Computed values

formula, functional, volume added by the dopant [Å³], energy left once the dopant is taken out [eV], "volume change left once the dopant is taken out, in size [Å³]"
"a-Ti0.50(Si,Ge)0.50/Si0.5Ge0.5 (contact sample 10, dopant: In on Ge, plane 5, site 3, NN: 2 Ge, 2 Si)", DFT (r2SCAN), 3.69, 0.00046, 0.45